Calculated properties

Calculations on Ge2AlTaO6 (Pmm2) with LDA (remark: doubtful: it includes the strain energy of another functional's geometry) yield a heat of formation of -2.54 eV atom⁻¹. With r²SCAN, we obtain for SrIn2I4 (C2/m) (external pressure of 4 GPa) a lowest zone-center optical phonon frequency (negative if imaginary) of 35.47 cm^-1, an average high-frequency dielectric constant of 6.586 and a static refractive index n(0) averaged over directions of 2.566. Calculations on SrTe3 (P4/mbm) with HSE06 (remark: doubtful: the cell's symmetry or starting geometry may have kept it from a lower structure) yield a calculated minimum direct band gap of 1.331 eV. With PET-OMat-S (machine-learned potential), we obtain for SrPb2Br5Cl (Cm) (remark: without LO-TO splitting) a highest Γ-point phonon frequency of 171 cm^-1. With HSE06, we obtain for Zn3Cu (Pmmm) (remark: doubtful: it relaxed to a cell whose proportions differ from the given one's by over 8%) a calculated bandgap energy of 0.00 eV. With HSE06, we obtain for Fe2Co (I4/mmm) a net magnetic moment μ of 2.62 μ_B/atom. Calculations on Hf4N3O (Cmmm) with PBEsol (remark: without LO-TO splitting) yield a highest Γ-point phonon frequency of 633 cm^-1. With TASK, we obtain for Zn4S2SeTe (Cm) a calculated bandgap energy of 2.44 eV. With r2SCAN+SOC, we obtain for NiPt5Cu4Ga2 (C2/m) (external pressure of 12 GPa) an electronic DOS in a window of about ±0.4 eV centered on the Fermi energy of 0.387 states/eV per atom. With r2SCAN+D3(BJ), we obtain for MgPtO3 (R3c) a static dielectric constant κ of 11.2. With HSE06, we obtain for BaSc2As2 (I4/mmm) a calculated bandgap energy of 0.00 eV. Calculations on potassium arsenide (P63/mmc) (in the unit cell of K3P) with HSE06 yield a calculated bandgap energy of 0.79 eV. With PBEsol+DMFT, we obtain for Zr5TiSi4 (P4/m) a maximum long-time d-shell magnetic moment in the paramagnetic phase of 0.395 Bohr magnetons, a maximum instantaneous local moment of a d shell of 1.650 Bohr magnetons and a quasi-particle mass in units of the bare band mass of 1.108. Calculations on Zn2In2O5 (R3m) with rev-vdW-DF2 yield a direction-averaged hole mass m_h (harmonic mean) of 2.023 mₑ. With r²SCAN, we obtain for SrMn2Cl6 (P-31m) a volume per atom of 25.8 Å^3/atom. With r2SCAN+rVV10, we obtain for MnCo2Ga3 (P4/mmm) (-3.6% biaxial strain in the (110) plane, other dimensions held) a net magnetic moment μ of 0.41 μ_B/atom.